the reaction RuCl2(CO)3* → RuCl(CO)3* + Cl* on Ru(0001) precovered with 3.9 Cl per nm² (1.02 nm² cell) was studied in harmonic transition-state theory on RPBE//rev-vdW-DF2 (remark: the layer rearranges into a higher form than its reference, and a lower one may exist; may be too fast, as any rise to the separated fragments isn't counted), where its 200 °C forward rate constant, log10(k/s⁻¹) equals 9.1, its 300 °C forward rate constant, log10(k/s⁻¹) equals 9.6 and its 400 °C forward rate constant, log10(k/s⁻¹) equals 10.0.

the reaction CH3C* → CH3* + C* on Al-terminated D023-ZrAl3(110) was studied in harmonic transition-state theory on r2SCAN+rVV10//rev-vdW-DF2 (remark: the same calculation in rev-vdW-DF2 missed its lab check on barriers), where its 200 °C forward rate constant, log10(k/s⁻¹) equals -1.4, its 300 °C forward rate constant, log10(k/s⁻¹) equals 1.2, its 400 °C forward rate constant, log10(k/s⁻¹) equals 3.0 and its 300 °C reverse rate constant per site at unit coverages, log10(k/s⁻¹) equals 3.1.

Within harmonic transition-state theory on r2SCAN+rVV10//rev-vdW-DF2, the reaction Zr(N(CH3)2)3(Cp)* → Zr(N(CH3)2)3* + (Cp)* on Si-terminated ZrSi2(021) (axes c < a < b) (remark: the same calculation in rev-vdW-DF2 missed its lab check on barriers; the path may rise further; only an estimate, as no saddle converged) is found to have a 200 °C forward rate constant, log10(k/s⁻¹) of 3.5, a 300 °C forward rate constant, log10(k/s⁻¹) of 5.4, a 400 °C forward rate constant, log10(k/s⁻¹) of 6.7, a 300 °C reverse rate constant per site at unit coverages, log10(k/s⁻¹) of -0.4 and a reactive sticking coefficient at 300 °C (log10) of -2.7.

Within harmonic transition-state theory on optB88-vdW//rev-vdW-DF2, the decomposition of surface-bound MoOF4 to surface-bound MoOF3 and F on Mo(110) with 10.7 coadsorbed Si atoms per nm² (1.12 nm² cell) (remark: the same calculation in rev-vdW-DF2 missed its lab check on clean surfaces' barriers; may be too fast, as any rise to the separated fragments isn't counted) is found to have a 200 °C forward rate constant, log10(k/s⁻¹) of 11.1, a 300 °C forward rate constant, log10(k/s⁻¹) of 11.3, a 400 °C forward rate constant, log10(k/s⁻¹) of 11.4 and a reactive sticking coefficient at 300 °C (log10) of 0.0.

Within harmonic transition-state theory on RPBE//rev-vdW-DF2, the surface decomposition Mo(CO)* → Mo* + CO* on β-phase Mo2N(001) terminated by both Mo and N (remark: an earlier saddle may be higher) is found to have a 200 °C forward rate constant, log10(k/s⁻¹) of 11.2, a 300 °C forward rate constant, log10(k/s⁻¹) of 11.6, a 400 °C forward rate constant, log10(k/s⁻¹) of 11.9 and a 300 °C reverse rate constant per site at unit coverages, log10(k/s⁻¹) of 12.5.

Within harmonic transition-state theory on rev-vdW-DF2, the reaction cyclo[CH(O)CHCHCHCHCH]* → CHCHCHCHCHCHO* on Rh(100) (remark: this method missed its lab check on barriers) is found to have a 200 °C forward rate constant, log10(k/s⁻¹) of 3.6, a 300 °C forward rate constant, log10(k/s⁻¹) of 5.3, a 400 °C forward rate constant, log10(k/s⁻¹) of 6.4 and a log10(k_rev/s⁻¹) at 300 °C of 1.9.

the elementary step *SiCl2 → *SiCl + *Cl on tetragonal-phase MoSi2(110) with mixed Mo/Si termination was studied in harmonic transition-state theory on optB88-vdW//rev-vdW-DF2 (remark: the same calculation in rev-vdW-DF2 missed its lab check on barriers), where its 200 °C forward rate constant, log10(k/s⁻¹) equals 11.5, its 300 °C forward rate constant, log10(k/s⁻¹) equals 11.7, its 400 °C forward rate constant, log10(k/s⁻¹) equals 11.9, its 300 °C reverse rate constant per site at unit coverages, log10(k/s⁻¹) equals 8.3 and its reactive sticking coefficient at 300 °C (log10) equals 0.0.

Within harmonic transition-state theory on r2SCAN+rVV10//rev-vdW-DF2, *CF4 → *CF3 + *F over Pt(111) (remark: the same calculation in rev-vdW-DF2 missed its lab check on barriers; may include the slab's own magnetism; the program warned about an electronic state) is found to have a 200 °C forward rate constant, log10(k/s⁻¹) of -12.7, a 300 °C forward rate constant, log10(k/s⁻¹) of -8.3, a 400 °C forward rate constant, log10(k/s⁻¹) of -5.2, a 300 °C reverse rate constant per site at unit coverages, log10(k/s⁻¹) of -5.8 and a reactive sticking coefficient at 300 °C (log10) of -20.9.

Within harmonic transition-state theory on RPBE//rev-vdW-DF2, the reaction Cu(hfac)(vtms)* → Cu(CF3C(O)CC(CF3)O)(vtms)* + H* on Al-terminated θ-CuAl2(001) precovered with 13.7 H per nm² (1.83 nm² cell, hfac: hexafluoroacetylacetonate, vtms: vinyltrimethylsilane, SiC5H12) (remark: the surface itself rearranges; the layer rearranges into a higher form than its reference, and a lower one may exist; it may split as it lands; the barrier may be far too high, as the path may not begin at the reactant's lowest pose; may include a further rebuilding of the surface; may be too fast, as any rise to the separated fragments isn't counted) is found to have a 200 °C forward rate constant, log10(k/s⁻¹) of -21.7, a 300 °C forward rate constant, log10(k/s⁻¹) of -15.6 and a 400 °C forward rate constant, log10(k/s⁻¹) of -11.3.

Within harmonic transition-state theory on rev-vdW-DF2, the reaction Ti(CH3)* → Ti(CH2)* + H* on Si/Ti-terminated Ti5Si3(0001) (remark: this method missed its lab check on barriers; the program warned about an electronic state) is found to have a 200 °C forward rate constant, log10(k/s⁻¹) of 6.0, a 300 °C forward rate constant, log10(k/s⁻¹) of 7.1, a 400 °C forward rate constant, log10(k/s⁻¹) of 7.9 and a 300 °C reverse rate constant per site at unit coverages, log10(k/s⁻¹) of -1.2.

Within harmonic transition-state theory on rev-vdW-DF2, Ir(acac)(CO)2* → Ir(acac)(CO)* + CO* on Ir(111) with 5.0 C2H5 nm⁻² preadsorbed (1.61 nm² cell, acac: acetylacetonate) (remark: this method missed its lab check on clean surfaces' barriers; may be too fast, as any rise to the separated fragments isn't counted) is found to have a 200 °C forward rate constant, log10(k/s⁻¹) of 10.8, a 300 °C forward rate constant, log10(k/s⁻¹) of 11.2, a 400 °C forward rate constant, log10(k/s⁻¹) of 11.4 and a log10(s_r) at 300 °C, with s_r the reactive sticking coefficient without blocking by the layer of 0.0.

the bond scission step CHC* → C2* + H* on the Al/Rh-terminated (110) facet of RhAl decorated with Al adatoms at 15.8 nm⁻² (1.01 nm² cell) was studied in harmonic transition-state theory on rev-vdW-DF2 (remark: this method missed its lab check on clean surfaces' barriers; the surface itself rearranges; an adsorbed state may be short-lived), where its 200 °C forward rate constant, log10(k/s⁻¹) equals -1.8, its 300 °C forward rate constant, log10(k/s⁻¹) equals 0.9 and its 400 °C forward rate constant, log10(k/s⁻¹) equals 2.8.